Calculations on CrMn3S6 [R-3] with MACE-MPA-0 (machine-learned potential) yield a heat of formation of -0.62 eV/atom.
Calculations on Fe3Co6Ni2Pd4 [Cm] (Cm order with 33% unlike pairs) with HSE06 (remark: doubtful: it includes the strain energy of another functional's geometry) yield a heat of formation of -0.09 eV/atom.